Crystal	Space group	Case	Functional	Remark	Result
bare Ag(111)	-	ordered monolayer of the amine C8H19N (R-NH2 → RNH2*, R = octyl), 4.63 molecules per nm², 1 per cell	rev-vdW-DF2	-	number of gauche torsions along the tails, Ng 0 per cell; mean molecule–substrate bond count 1 per molecule; adsorbate–substrate bond distance r(N–Ag) 2.52 Å
bilayer of H-WSeTe (Te-W-Se from the bottom) on H-WSeTe (Se-W-Te from the bottom) in AbA BcB stacking	-	stacking listed bottom to top, anions in uppercase	HSE06 on r²SCAN+rVV10 geometries	not checked against measurements	theoretical electronic band gap 1.74 eV
cubic Si	Fd-3m, cubic	Au dopant on the Si lattice site at the Shockley partial with 90° between its line and Burgers vector, Burgers vector 1/6⟨112⟩, line along ⟨110⟩, glide plane (111), core structure: glide set, with the single-period reconstruction, one defect per 15.4 Å of line	dielectric-dependent r²SCAN hybrid on r²SCAN geometries	the same calculation in r2SCAN missed its lab check; may be wrong, to judge by measurements	segregation energy to the dislocation for charge state 0, sign chosen so that positive means attraction 1.52 eV
zinc-blende GaAs	F-43m	Bi on Ga's site, in its lowest form at each charge	HSE06	-	principal value of the isotropic elastic dipole tensor, P, for q = 0 (positive = expansive) 10.6 eV
OsSi	Pm-3m	free-standing 0.62 nm thick (110) film, 3 atomic layers	PBEsol on rescaled r²SCAN geometries	not checked against measurements	per-atom excess energy E_exc vs. bulk (0 K) 0.542 eV atom⁻¹; excess energy per unit nominal surface area at 0 K 2.13 J/m²
cubic RuSi	Pm-3m, cubic	substitutional Na on the Ru site (NaRu), chemical-potential range limited by precipitation of the pure elements or by vacancies forming spontaneously, without other compounds as competing phases	r2SCAN	not checked against measurements	heat of solution of bulk sodium at the Ru-rich limit 3.20 eV; heat of solution of bulk sodium at the Si-rich limit 2.93 eV
a regular Si-O bond near the interface of SiO2 on Si(001)	-	0.7 Å into the amorphous SiO2 from interface 1, total charge 0, reaction: Si-O + NH3 → Si-NH2 + H-O	HISS	one path at one site in one model; the bonds that change differ from those named; not checked against measurements	IS energy referenced to the separated reactants, neutral site and gas-phase NH₃ -0.32 eV; transition-state energy relative to the isolated neutral site and gas-phase NH₃ 2.22 eV; FS energy referenced to the separated reactants, neutral site and gas-phase NH₃ 1.53 eV
anatase cell of 16 TiO₂ units with lutetium replacing 1 of the titanium atoms and 1 H in the interstices	-	configuration: lowest-energy found, stress: none, space group: Pm	r²SCAN+rVV10	not checked against measurements	shortest cell length 3.793 Å; length of the intermediate cell axis 3.796 Å; largest lattice constant 9.661 Å; cell volume per formula unit 34.77 Å³; maximum atomic displacement from ideal positions 0.51 Å
α-quartz SiO2	P3221	Zr on Si's site next to interstitial Li, charge 0, spin 1/2, about C2 symmetry, nucleus: O with 2 Si at 1.61 Å, 3.39 Å from the atom with the most spin, mean of 2 alike	HSE06	-	smallest-magnitude principal value of the ¹⁷O hyperfine tensor -17.1 MHz; intermediate-magnitude principal value of the ¹⁷O hyperfine tensor -17.1 MHz; principal component of A(¹⁷O) with the largest absolute value -20.2 MHz; core-polarisation term of the isotropic ¹⁷O HFCC 0.32 MHz
monoclinic ZrO₂	-	defect pair of substitutional Ca on the Zr site and substitutional Nb on the Zr site (CaZr–NbZr), charge -1, atom: O with 1 Nb at 1.85 Å, 1 Zr at 2.19 Å and 1 Ca at 2.28 Å, 1.9 Å from the defect	HSE06 ΔSCF on r²SCAN geometries	such values missed their lab check	ΔEB(O 1s) relative to the same site in the perfect lattice -0.06 eV; O 1s core-level binding energy shift relative to the average over O sites in the perfect crystal -0.31 eV
monoclinic InGaZnO₄	P2/m, monoclinic	defect pair of substitutional Sn on the Ga site and Zn on the Ga site (SnGa–ZnGa), Ga and Zn ordered in rows, charge +1, spin 1/2, about C1 symmetry, nucleus: Zn with 4 O at 1.93 to 1.97 Å, 2.54 Å from the atom with the most spin	HSE06	the isotropic part lacks core polarization	isotropic hyperfine coupling constant of ⁶⁷Zn -17.1 MHz; b(⁶⁷Zn) (hyperfine convention A∥ = a + 2b) 2.15 MHz
aqueous-phase Si–N bond cleavage of Si(SiH₃)₂(NH₂)–NHSiH₃ (Si-rich nitride cluster) by HF	-	3 additional explicit H₂O, etchant at 1 mol L⁻¹, associative reaction path	ωB97M-V/SMD//B3LYP-D4	this method missed its lab check; no saddle was found, so a constrained structure stands in for it; in ωB97M-V/SMD it lies below a neighboring minimum, so is no barrier from that side	ΔG‡ for Si-N bond cleavage via TS3 measured from the separated reactants at 25 °C -5.0 kJ/mol
gas-phase abstraction Si(CH3)3(N(CH3)2) + NH2 → Si(CH2)(CH3)2(N(CH3)2) + NH3	-	-	PBE0-D3(BJ)//ωB97X-D3(BJ)	the same calculation in ωB97M-V missed its lab check on activation energies	Δ‡H at 298 K (doublet PES, referenced to separated reactants) 14.0 kJ/mol
AlN	-	defect pair of substitutional Mg on the Al site and substitutional O on the N site (MgAl–ON), charge +1, spin 1/2, about Cs symmetry, nucleus: Mg with 3 N at 1.98 to 2.21 Å and 1 O at 2.02 Å, part of the defect, 2.21 Å from the atom with the most spin	HSE06	the sign means little, as η is near 1	e²qQ/h for ²⁵Mg -17.6 MHz; EFG asymmetry parameter η 0.98
near-interface H_i at the GaN(0001)/Al₂SiO₅ interface	-	in a-Al₂SiO₅, 3.3 Å from interface 2 with the N face (000-1) of GaN, relaxed with 1 O bond(s) at charge +1 and 2 Al bond(s) at charge -1	HSE06	one site in one model; this method missed its lab check	A_iso(1H) of the atom with the highest spin population, q = 0 1438.6 MHz
regular In-O bond in the near-interface region of Al₂O₃ on the cation-terminated (001) surface of In₀.₅Ga₀.₅As	-	0.5 Å into the amorphous Al2O3 from interface 1, the upper cation-terminated (001) face of In0.5Ga0.5As against Al2O3, total charge 0, reaction: among the atoms of In-O + H2, a step that breaks As-In, As-In, Ga-O, In-O and H-H and forms In-O, In-O, Ga-H and O-H	RPBE	one path at one site in one model; a more direct path may be much lower; not checked against measurements	activation barrier in the forward direction 0.50 eV
N_O near the SiO₂/GaN heterointerface on the polar faces	-	depth 2.3 Å in a-SiO₂ from interface 1 with the Ga face (0001) of GaN, site with 2 Si neighbours	HSE06	one site in one model	total spin magnetization in charge state +1 2 μB; N–Si bond length, the shortest bond of the N atom, in charge state +1 1.793 Å; q_IAO(N), charge state +1 -0.34 e; Hirshfeld spin population of the most spin-polarized atom, N, charge state +1 1.55 μB
β-Si₃N₄(0001) surface with 6.0 NH₂/nm² and 6.0 NH/nm²	-	reaction N-H* + Ta(NtBu)(NMe2)3 → N-Ta(NtBu)(NMe2)2* + HNMe2 (first ligand exchange), simulation box cross-sectional area: 1.50 nm2	HSE06-D3(BJ)//r²SCAN+rVV10	-	energy of the slab's lowest unoccupied state relative to the vacuum level after reaction and removal of any gas-phase product -0.82 eV
Ir substituting for one Si atom at a depth of 1.4 Å in Si-terminated NiSi₂(111)	-	-	BEEF-vdW on rescaled rev-vdW-DF2 geometries	the same calculation in rev-vdW-DF2 missed its lab check on pure metals	energy to replace one silicon atom with iridium using the elemental solids as reservoirs 0.10 eV; energy of segregation from the corresponding site 4.6 Å deep to this site (negative if favorable) 0.24 eV
rock salt AlN with B on 4.17% of the cation sites and La on 4.17% of the cation sites	-	stress-free, one quasi-random Al44B2La2N48 cell	PBEsol	the same calculation in r2SCAN+rVV10 missed its lab check	energy referenced to the wurtzite polymorph 322.6 meV per formula unit
zincblende ZnS	F-43m, cubic	S on the Zn site (SZn), net charge 0 e	r2SCAN	-	Bader charge of one Zn atom 3.8 Å from the defect center 0.94 e; average net Bader charge of 3 zinc atoms at a distance of 3.9 Å from the defect centre 0.94 e; Bader charge of one Zn atom 4.1 Å from the defect center 0.94 e; Bader charge of one Zn atom 4.4 Å from the defect center 0.93 e; average net Bader charge of 2 zinc atoms at a distance of 4.5 Å from the defect centre 0.93 e
hexagonal MoP	P-6m2, hexagonal	suspended (0001)-oriented film, 3.02 nm in thickness,, 19 atomic planes, Mo termination on each side, ordered O adsorption on the top surface at 5.5 atoms nm⁻², [11-20] transport at 300 K, from projections onto atom-centered spheres	r2SCAN	-	relative contribution of atomic layer 6 from the top (phosphorus) to the ballistic conductance 0.5 %; relative contribution of atomic layer 7 from the top (molybdenum) to the ballistic conductance 9.0 %; relative contribution of atomic layer 8 from the top (phosphorus) to the ballistic conductance 0.5 %; relative contribution of atomic layer 9 from the top (molybdenum) to the ballistic conductance 8.8 %; relative contribution of atomic layer 10 from the top (phosphorus) to the ballistic conductance 0.5 %; relative contribution of atomic layer 11 from the top (molybdenum) to the ballistic conductance 8.7 %
gaseous SiI	-	name: iodosilylidyne radical	binary-encounter-Bethe (BEB) theory on G0W0 levels//ωB97X-D3(BJ)	not checked against measurements	total EI cross section (8 eV) 0.131 Å²; total EI cross section (10 eV) 0.578 Å²; total EI cross section (12 eV) 1.80 Å²; total EI cross section (15 eV) 3.77 Å²; total EI cross section (20 eV) 6.32 Å²; total EI cross section (30 eV) 8.94 Å²
Ti2AlN	P63/mmc	Ag migration by the interstitial mechanism	r2SCAN	-	Ag magnetic moment at the saddle point 0 μB; saddle-point relaxation volume 15.7 Å³; d_min(Ag-Al) at the TS 2.27 Å; d_min(Ag-Ti) at the TS 2.58 Å